DFT results

## bare Cu(110) surface, surface Cu atom (bonded to 7 Cu, and to Al of the adsorbate; level with the adsorbate-free surface's top heavy atom; one of 2 alike) beside the adsorbed product of the step AlMe3 → AlMe2* + Me*, coverage 0.93 × 10¹⁴ cm⁻²
PBEsol ΔSCF on r2SCAN+rVV10 geometries results
remark: its lab check passed, but had no case like this; the product may have lower forms
core-level Cu 2p3/2 binding energy (from the Fermi level, calibrated to one measured line): 932.61 eV
core-level Cu 2p3/2 binding-energy shift (relative to the substrate's own line): -0.21 eV